Calculated properties

[r2SCAN] rhombohedral KRhF6(11-20) surface (space group R-3m), 11.3 Å thick layer: surface energy = 0.1 J/m2
[SG4] tetragonal YRe4Si2(001) surface (space group P4_2/mnm), 8.2 Å thick layer (remark: doubtful: it includes the strain energy of another functional's geometry): surface energy = 3.1 J/m2
[optB88-vdW] cubic HfAuCuIn(110) surface (space group F-43m), 4.6 Å thick layer (remark: doubtful: it includes the strain energy of another functional's geometry): surface energy = 1.1 J/m2
[r2SCAN] TaH2 (space group Fm-3m), (111) surface, 10.4 Å film: surface energy = 1.1 J/m2
[AM05] tetragonal Sr4Sb2O(100) surface (space group I4mm), 7.4 Å thick layer (remark: doubtful: it includes the strain energy of another functional's geometry): surface energy = 0.8 J/m2
[optB88-vdW] hexagonal Hf3AuCu2Zn3(10-10) surface (space group P-62m), 12.0 Å thick layer (remark: doubtful: it includes the strain energy of another functional's geometry): surface energy = 2.5 J/m2
[PET-MAD-S 1.6 (machine-learned potential)] W8Ru (space group I4/mmm), (100) surface, 9.4 Å film: surface energy = 4.5 J/m2
[PET-OMat-S (machine-learned potential)] trigonal Ti2Rh3Cu(10-10) surface (space group P-3m1), 3.7 Å thick layer: surface energy = 2.1 J/m2
[PBEsol] Y2CoMnO6 (space group P21/c), (010) surface, 11.1 Å film: surface energy = 1.3 J/m2
[HSE06] hexagonal GaAl2As3(10-10) surface (space group P6_3mc), 6.9 Å thick layer: surface energy = 0.7 J/m2
[MACE-MPA-0+D3(BJ) (machine-learned potential)] BaH4O2Br2 (space group C2/c), (001) surface, 11.4 Å film: surface energy = 0.4 J/m2
[r²SCAN+rVV10] CaNi2In2 (space group C2/m), (010) surface, 6.0 Å film: surface energy = 1.3 J/m2
[r²SCAN+rVV10] tetragonal RuIr2NiAl4(110) surface (space group P4mm), 4.2 Å thick layer: surface energy = 2.6 J/m2
[r2SCAN] tetragonal V8Ir(100) surface (space group I4/mmm), 13.3 Å thick layer: surface energy = 3.1 J/m2
[HSEsol] LiRuO3 (space group Pnma), (100) surface, 10.3 Å film (remark: doubtful: it includes the strain energy of another functional's geometry): surface energy = 0.7 J/m2
[PBEsol] orthorhombic In4GaAs4Sb(010) surface (space group Imm2), 8.6 Å thick layer: surface energy = 0.5 J/m2